1. In2CuAgTe4 [I-42m], (100) surface, d_slab = 12.6 Å: PBEsol surface energy 0.69 J/m^2
2. Ta2ZrSiC4 [P3m1], Y replacing Zr, substituted fraction x = 1/4: HSE06 substitution energy 0.72 eV
3. ordered FeSi0.75Ge0.25 [Im-3m]: RPA@r2SCAN formation energy from the elements -0.15 eV per atom
4. CdK6Te4 [P63mc], neutral vacancy on the Cd sublattice, 44-atom host supercell, chemical potentials taken from the elemental phases: PET-OMat-S (machine-learned potential) formation enthalpy 2.82 eV
5. Pt3W2ReHf6 [Cmmm]: LDA (remark: doubtful: it includes the strain energy of another functional's geometry) formation energy from the elements -0.63 eV per atom
6. Pt8Sb [I4/mmm], (100) surface, 8.4 Å film: PBEsol surface energy 2.09 J/m^2
7. HgCd6Se7 [R3m], neutral vacancy on the Se sublattice (site 4 of 7), 42-atom host supercell, chemical potentials taken from the elemental phases: r2SCAN+SOC (remark: doubtful: it includes the strain energy of another functional's geometry) formation enthalpy 3.07 eV
8. Ba2SiSSe3 [P21/m]: PBEsol+D3(BJ) (remark: doubtful: it includes the strain energy of another functional's geometry) formation energy from the elements -1.63 eV per atom
9. Zr5ScN6 [C2/m], (010) surface, d_slab = 14.5 Å: v2-sregTM E_vac − EF 2.83 eV
10. HgSnBi2 [R-3m], (11-20) surface, 6.6 Å film: HSE12 (remark: doubtful) E_vac − EF 3.99 eV
11. GaSBr [Pmn21], two-dimensional crystal, thickness of 2 layers: TASK EA 3.48 eV
12. Cd2BeMgTe4 [Cm], (010) surface, d_slab = 6.6 Å: MS1 (remark: doubtful: it includes the strain energy of another functional's geometry) surface energy 0.27 J/m^2
13. Ta2ZrHfSe8 [C2/m], two-dimensional crystal, layer count 1: rVV10 energy of cleavage 0.45 J/m^2
14. Ru2SrO6 [P63/mcm]: PBEsol min. optical phonon freq. at Γ (imag. as negative) 56.50 cm⁻¹
15. InCuSTe [Cc], (010) surface, d_slab = 8.2 Å: HSE06 calculated bandgap energy 1.78 eV
16. neptunium(III) iodide [Cmcm], two-dimensional crystal, layer count 1: rVV10+SOC maximum local spin moment 3.711 μ_B
17. Rh5TiSc2B2 [P4/mbm], C replacing B, substituted fraction x = 1/8: HSE06 DOS within ~0.4 eV of EF 0.206 states/eV per atom
18. hexagonal YGaO3 [P63cm], Zn substituting for Ga, 1 in 6: PBEsol+U net spin magnetisation per cell 1.002 μ_B, maximum local spin moment 0.137 μ_B
19. La2Mg5Ca [C2/m], neutral vacancy on the Mg sublattice (next to 4 Ca and 8 Mg), supercell size: 32 atoms: optB88-vdW DOS within ~0.4 eV of EF 0.849 states/eV per atom
20. Rh3Cu [R-3m]: HSE06 (remark: doubtful: it includes the strain energy of another functional's geometry) formation energy from the elements 0.03 eV per atom
21. Al3Ca2Se6 [C2/m]: PBEsol bulk modulus 54 GPa
22. Ga3PdMg2 [P63/mmc]: HSE06 (remark: doubtful) DOS within ~0.4 eV of EF 0.239 states/eV per atom
23. MnAg2GeTe4 [I-42m]: r2SCAN DOS within ~0.4 eV of EF 0.136 states/eV per atom, spin polarisation in the vicinity of the Fermi level 4.02 %, maximum local spin moment 4.510 μ_B
24. LiSrZnF6 [P312]: PBEsol DOS within ~0.4 eV of EF 0.677 states/eV per atom